{"compound": "ThRhSb", "space_group": "F-43m", "system": "at 600 K", "method": "r2SCAN+rVV10", "50% thermal conductivity accumulation frequency at 100 nm grain size [cm^-1]": 69, "90% thermal conductivity accumulation frequency at 100 nm grain size [cm^-1]": 119}
{"compound": "orthorhombic ordered Mg0.75Hg0.25O", "space_group": "Cmmm", "system": "300 K", "method": "DFT (r2SCAN)", "50% thermal conductivity accumulation frequency at 100 nm grain size [cm^-1]": 146, "90% thermal conductivity accumulation frequency at 100 nm grain size [cm^-1]": 378}
{"compound": "orthorhombic Ca2BiNbO6", "space_group": "Cmc21", "system": "300 K", "method": "DFT (r2SCAN)", "50% thermal conductivity accumulation frequency at 100 nm grain size [cm^-1]": 47, "90% thermal conductivity accumulation frequency at 100 nm grain size [cm^-1]": 386}
{"compound": "monoclinic Ba2Y2O5", "space_group": "C2/m", "system": "300 K", "method": "DFT (r2SCAN)", "50% thermal conductivity accumulation frequency at 100 nm grain size [cm^-1]": 68, "90% thermal conductivity accumulation frequency at 100 nm grain size [cm^-1]": 247}
{"compound": "tetragonal MgAs2O4", "space_group": "P42/mbc", "system": "600 K", "method": "DFT (r2SCAN)", "50% thermal conductivity accumulation frequency at 100 nm grain size [cm^-1]": 69, "90% thermal conductivity accumulation frequency at 100 nm grain size [cm^-1]": 396}
{"compound": "hexagonal La3CrWO6S3", "space_group": "P63/m", "system": "300 K", "method": "DFT (r2SCAN)", "50% thermal conductivity accumulation frequency at 100 nm grain size [cm^-1]": 72, "90% thermal conductivity accumulation frequency at 100 nm grain size [cm^-1]": 300}
{"compound": "Cu6TaNbTe8", "space_group": "P-4m2", "system": "at 300 K", "method": "r2SCAN+rVV10", "50% thermal conductivity accumulation frequency at 100 nm grain size [cm^-1]": 40, "90% thermal conductivity accumulation frequency at 100 nm grain size [cm^-1]": 83}
{"compound": "orthorhombic Rb2PtS2", "space_group": "Immm", "system": "600 K", "method": "r2SCAN+rVV10", "50% thermal conductivity accumulation frequency at 100 nm grain size [cm^-1]": 54, "90% thermal conductivity accumulation frequency at 100 nm grain size [cm^-1]": 147}
{"compound": "tetragonal Li2BaSiS4", "space_group": "I-42m", "system": "300 K", "method": "DFT (r2SCAN)", "50% thermal conductivity accumulation frequency at 100 nm grain size [cm^-1]": 60, "90% thermal conductivity accumulation frequency at 100 nm grain size [cm^-1]": 188}
{"compound": "monoclinic NiGa2S4", "space_group": "C2", "system": "600 K", "method": "DFT (r2SCAN)", "50% thermal conductivity accumulation frequency at 100 nm grain size [cm^-1]": 63, "90% thermal conductivity accumulation frequency at 100 nm grain size [cm^-1]": 129}
{"compound": "monoclinic Ba2GeAs2", "space_group": "P21/c", "system": "300 K", "method": "r2SCAN+rVV10", "50% thermal conductivity accumulation frequency at 100 nm grain size [cm^-1]": 40, "90% thermal conductivity accumulation frequency at 100 nm grain size [cm^-1]": 86}
{"compound": "orthorhombic Cs2NaScP2", "space_group": "Ibam", "system": "300 K", "method": "r2SCAN+rVV10", "50% thermal conductivity accumulation frequency at 100 nm grain size [cm^-1]": 49, "90% thermal conductivity accumulation frequency at 100 nm grain size [cm^-1]": 178}
{"compound": "orthorhombic BaIn2O4", "space_group": "Pnma", "system": "600 K", "method": "DFT (r2SCAN)", "50% thermal conductivity accumulation frequency at 100 nm grain size [cm^-1]": 75, "90% thermal conductivity accumulation frequency at 100 nm grain size [cm^-1]": 167}
{"compound": "rhombohedral YZnAsO", "space_group": "R-3m", "system": "300 K", "method": "DFT (r2SCAN)", "50% thermal conductivity accumulation frequency at 100 nm grain size [cm^-1]": 70, "90% thermal conductivity accumulation frequency at 100 nm grain size [cm^-1]": 154}
{"compound": "rhombohedral Ti2FeNiSb2", "space_group": "R3m", "system": "300 K", "method": "DFT (r2SCAN)", "50% thermal conductivity accumulation frequency at 100 nm grain size [cm^-1]": 94, "90% thermal conductivity accumulation frequency at 100 nm grain size [cm^-1]": 159}
{"compound": "orthorhombic YAsTe", "space_group": "Pnma", "system": "300 K", "method": "r2SCAN+rVV10", "50% thermal conductivity accumulation frequency at 100 nm grain size [cm^-1]": 74, "90% thermal conductivity accumulation frequency at 100 nm grain size [cm^-1]": 140}
{"compound": "triclinic BaY2Si2O7F2", "space_group": "P-1", "system": "600 K", "method": "DFT (r2SCAN)", "50% thermal conductivity accumulation frequency at 100 nm grain size [cm^-1]": 59, "90% thermal conductivity accumulation frequency at 100 nm grain size [cm^-1]": 335}
{"compound": "rhombohedral Y3O3Se", "space_group": "R-3", "system": "300 K", "method": "DFT (r2SCAN)", "50% thermal conductivity accumulation frequency at 100 nm grain size [cm^-1]": 84, "90% thermal conductivity accumulation frequency at 100 nm grain size [cm^-1]": 161}
{"compound": "rhombohedral InTe", "space_group": "R3m", "system": "300 K", "method": "r2SCAN+rVV10", "50% thermal conductivity accumulation frequency at 100 nm grain size [cm^-1]": 38, "90% thermal conductivity accumulation frequency at 100 nm grain size [cm^-1]": 65}
{"compound": "trigonal Ba3ZnRu2O9", "space_group": "P-3m1", "system": "300 K", "method": "DFT (r2SCAN)", "50% thermal conductivity accumulation frequency at 100 nm grain size [cm^-1]": 85, "90% thermal conductivity accumulation frequency at 100 nm grain size [cm^-1]": 258}
{"compound": "rhombohedral Ga7S10", "space_group": "R32", "system": "600 K", "method": "DFT (r2SCAN)", "50% thermal conductivity accumulation frequency at 100 nm grain size [cm^-1]": 37, "90% thermal conductivity accumulation frequency at 100 nm grain size [cm^-1]": 77}
{"compound": "MnAlSi", "space_group": "I4mm", "system": "at 300 K", "method": "DFT (r2SCAN)", "50% thermal conductivity accumulation frequency at 100 nm grain size [cm^-1]": 218, "90% thermal conductivity accumulation frequency at 100 nm grain size [cm^-1]": 344}
{"compound": "BaCo4Sb2O12", "space_group": "I4/m", "system": "at 600 K", "method": "r2SCAN+U", "50% thermal conductivity accumulation frequency at 100 nm grain size [cm^-1]": 112, "90% thermal conductivity accumulation frequency at 100 nm grain size [cm^-1]": 299}
{"compound": "NASICON-type MgTi4(PO4)6", "system": "300 K", "method": "DFT (r2SCAN)", "50% thermal conductivity accumulation frequency at 100 nm grain size [cm^-1]": 77, "90% thermal conductivity accumulation frequency at 100 nm grain size [cm^-1]": 270}